First-principles data

HSE06 run on Y5ZrSb6 (C2/m), neutral Zr-on-Y antisite (site 2 of 3), 36-atom cell finished: average DOS within approximately ±0.4 eV of the Fermi level = 0.277 states/eV per atom
vdW-DF3-opt2 run on In5Sn2Bi4 (P2/m) finished: average DOS within approximately ±0.4 eV of the Fermi level = 0.505 states/eV per atom